compound & space group & system & theory & result \\
\hline
AlInAgZr & Pmmm & - & r2SCAN+SOC & density of states within about 0.2 eV of the Fermi energy 0.338 states/eV per atom; mean magnitude of the group velocity on the Fermi surface 6.256 10⁵ m/s \\
SrTi2C2 & I4/mmm & on the lattice of SrMn2C2 & HISS & density of states within about 0.2 eV of the Fermi energy 0.280 states/eV per atom \\
Zr₃Y & P4/mmm & - & HSE12 & density of states within about 0.2 eV of the Fermi energy 0.606 states/eV per atom; mean magnitude of the group velocity on the Fermi surface 3.687 10⁵ m/s \\
Al₅W & R32 & ε = +3.6% along [1-100], all other strain components zero & DFT-r2SCAN & density of states within about 0.2 eV of the Fermi energy 0.247 states/eV per atom; total energy per atom referenced to zero strain 13.11 meV per atom; uniaxial normal stress (compression negative) 7.297 GPa \\
orthorhombic PtSi & Pnma & - & HISS & density of states within about 0.2 eV of the Fermi energy 0.169 states/eV per atom \\
AgIr₂Ru₃ & P3m1 & - & LDA (VWN) & density of states within about 0.2 eV of the Fermi energy 0.974 states/eV per atom \\
GaCuPdRu & Pmmm & - & HISS & density of states within about 0.2 eV of the Fermi energy 0.387 states/eV per atom; mean magnitude of the group velocity on the Fermi surface 4.269 10⁵ m/s \\
Zr3CN & R-3 & - & PBEsol+SOC & density of states within about 0.2 eV of the Fermi energy 0.742 states/eV per atom \\
AgAuMgBa & R3m & - & DFT (LDA) & density of states within about 0.2 eV of the Fermi energy 0.496 states/eV per atom; mean magnitude of the group velocity on the Fermi surface 5.838 10⁵ m/s \\
Ag₃Fe₃O₄ & R-3m & at the lattice parameters of Ag₃Au₃O₄ & DFT-r2SCAN & density of states within about 0.2 eV of the Fermi energy 0.272 states/eV per atom; spin polarisation in the vicinity of the Fermi level -99.95 %; maximum local spin moment 3.166 μ_B \\
GaRhLa & C2/m & - & DFT (LDA) & density of states within about 0.2 eV of the Fermi energy 0.621 states/eV per atom \\
ordered Sr₀.₅Ca₀.₅Br & R-3m & - & DFT (LDA) & density of states within about 0.2 eV of the Fermi energy 0.613 states/eV per atom; mean magnitude of the group velocity on the Fermi surface 3.467 10⁵ m/s \\
Ta2Nb4C3 & P3m1 & - & r2SCAN-L & density of states within about 0.2 eV of the Fermi energy 0.282 states/eV per atom \\
TiTaNb2N4 & P4mm & on the lattice of HfTaNb2N4 & DFT-HSE06 & density of states within about 0.2 eV of the Fermi energy 0.383 states/eV per atom \\
Ir₂VW & P4/mmm & - & SCAN & density of states within about 0.2 eV of the Fermi energy 0.726 states/eV per atom; mean magnitude of the group velocity on the Fermi surface 5.109 10⁵ m/s \\
Cd₂RuTi₃ & P4/mmm & - & DFT-PBEsol & density of states within about 0.2 eV of the Fermi energy 0.926 states/eV per atom; spin polarisation in the vicinity of the Fermi level -13.27 %; modulus of rigidity (Hill average) 48.52 GPa; isotropic Young's modulus in the Voigt–Reuss–Hill (VRH) scheme 129.1 GPa; stiffness matrix element C11 211.4 GPa; stiffness matrix element C12 87.52 GPa \\